Compound; Symmetry; Case; Functional; Remark; Result
Ba2SiO2S2; P21/m; As substituting for S (5-fold site), 1 in 8; PBEsol+D3(BJ); -; "net spin magnetic moment per cell 1 Bohr magnetons; maximum site-projected spin moment 0.702 Bohr magnetons"
Cr3GaHfSe8; R3m; -; r2SCAN; -; "a-axis lattice constant 7.465 angstrom; unit cell dimension c 18.26 angstrom"
Zr3TiWSi3; P-6c2; neutral native Zr interstitial, simulation box of 32 atoms; r2SCAN; -; density of states N(E) averaged over approximately EF ± 0.4 eV 0.526 states/eV per atom
Na2PdH6; Fm-3m; (111) surface, 4.2 Å film; r2SCAN+rVV10; -; ionization energy 5.87 eV
CaCuAs; P-6m2; -; PBEsol; -; Debye characteristic temperature from elastic data 357.6 K
Ga2AlBP4; P3m1; S substitutional on P (next to 1 Al and 3 Ga), on 1 of 16 sublattice sites; PBEsol; -; ΔE_sub 0.16 eV
NdPdSb2; P4/nmm; -; HSE06; -; "density of states N(E) averaged over approximately EF ± 0.4 eV 0.482 states/eV per atom; spin polarization ratio near the Fermi energy 0.84 %; maximum site-projected spin moment 3.074 Bohr magnetons"
KSnH (010) surface; P21/m; film thickness 9.2 Å; HLE16; -; ionization energy 3.45 eV
BaAu3Ge; P4/nmm; -; PBEsol; -; E_f -0.53 eV atom⁻¹
RuIr5 (110) surface; P4/mmm; film thickness 5.7 Å; r2SCAN+SOC; -; vacuum work function 5.32 eV
Ru5Rh; -; (100) thin film, thickness ≈ 12 Å, indexed as {10-11} in the underlying hexagonal cell; HISS; -; calculated electronic band gap 0.00 eV
In3NAsSb; Imm2; S substitutional on N, on 1 of 5 sublattice sites; HSE06; -; density of states N(E) averaged over approximately EF ± 0.4 eV 0.118 states/eV per atom
CaF2; Fm-3m; (311) surface, 9.8 Å film; r2SCAN+D4; -; CBM depth below vacuum 1.09 eV
Ti3Zn2O; P4132; -; PBEsol; -; E_f -1.14 eV atom⁻¹
PtPdCuSn; I-4m2; Au substitutional on Pt, on 1 of 8 sublattice sites; r2SCAN; -; ΔE_sub 1.01 eV
BaVO3Cl; Pnma; S substitutional on O (2-fold site), on 1 of 24 sublattice sites; LDA; doubtful: it includes the strain energy of another functional's geometry; ΔE_sub 3.31 eV